Simulation summary

crystal	space group	case	method	remark	quadrupole coupling eQVzz/h of ¹¹⁵In [MHz]	net spin on the atom (in its Voronoi cell) [electrons]
bixbyite indium(III) oxide	-	Hᵢ-C(O) associate, charge 0, spin 1/2, about C1 symmetry, nucleus: In with 5 O at 2.14 to 2.22 Å and 1 C at 2.40 Å, 2.4 Å from the atom with the most spin	r2SCAN on HSE06 geometries	this charge is never the stable one	-93.8	0.006
InGaZnO$_{4}$	P2/m	technetium substituting for gallium, Ga and Zn ordered in rows, charge 0, spin 2, about Cs symmetry, nucleus: In with 6 O at 2.15 to 2.29 Å, 3.77 Å from the atom with the most spin	DD-PBE0 on HSE06 geometries	-	224	0.003